Calculated properties

When the loss of one H atom from adsorbed CH3CH2CH2CH2 to the Ru(10-15) surface, leaving CH3CH2CH2CH* and H* is calculated with harmonic transition-state theory on optB88-vdW//rev-vdW-DF2 (remark: the same calculation in rev-vdW-DF2 missed its lab check on barriers), the 200 °C forward rate constant, log10(k/s⁻¹) is 8.6, the 300 °C forward rate constant, log10(k/s⁻¹) is 9.4, the 400 °C forward rate constant, log10(k/s⁻¹) is 9.9 and the log10 of the backward rate constant in site⁻¹ s⁻¹ at 300 °C and unit coverages is 7.2.